DFT results

With GGA-PBEsol, we obtain for SbGa3Se4Te2 (space group Cm, #8) (+0.8% uniaxial deformation along [100]) a theoretical Eg^dir of 1.022 eV. With r²SCAN, we obtain for Na4AlGaF10 (space group C2/m, #12) (strained +3.6% in shear between [100] and [010]) a mean NN distance of 1.952 Å, a shortest Ga–neighbor distance in the first coordination shell of 1.884 Å and a maximum distance from Ga to its first-shell neighbors of 1.905 Å. Calculations on SnPtO4 (space group Cmmm, #65) (ε_biax = -0.75% in the (100) plane) with HSE yield a theoretical Eg^dir of 1.525 eV, a strain energy per atom of 2.523 meV atom⁻¹ and an average in-plane stress (σxx + σyy)/2 (tensile > 0) of -4.841 GPa. Calculations on IrPtAg2Al4 (space group P4mm, #99) (+3% uniaxial deformation along [100]) with HSE yield an atomic volume of 15.3 A^3/atom. Calculations on UAu2 (space group Cmmm, #65) (ε_biax = +2% in the (001) plane) with LDA yield a DOS within ~0.4 eV of EF of 1.657 states/eV per atom, a strain energy per atom of 14.88 meV atom⁻¹ and an average in-plane stress (σxx + σyy)/2 (tensile > 0) of 6.093 GPa. With OFR2, we obtain for Sn2C5Si (space group Pmm2, #25) an atomic volume of 12.8 A^3/atom. Calculations on AlGaN2 (space group R-3m) with GGA-PBEsol yield a lowest zone-centre optic mode frequency (negative when imaginary) of 195.6 cm-1. With vdW-DF3-opt1, we obtain for Hf3Fe2Ni (space group I4/mmm) (I4/mmm order with 67% unlike pairs) a DOS within ~0.4 eV of EF of 0.780 states/eV per atom and a ΔE relative to the P4/mmm configuration of 4.557 meV atom⁻¹. Calculations on TaNb2Co2Al7 (space group Cm, #8) (+1.5% uniaxial deformation along [010]) with WC yield a DOS within ~0.4 eV of EF of 0.671 states/eV per atom. With GGA-PBEsol, we obtain for InGaN2 (space group P-3m1, #164) a hole conductivity effective mass (directional harmonic mean) of 0.613 m0. With r²SCAN, we obtain for manganous sulfate (space group Cmcm, #63) ((001) plane strained biaxially by -3.6%, remaining dimensions unchanged) (remark: without LO-TO splitting) a highest optical phonon frequency at Γ of 1268 cm-1. Calculations on Sc4TiCd5 (space group P4/mmm, #123) (ε_biax = -0.5% in the (110) plane) with HISS yield a magnetization M of 0.14 μB per atom.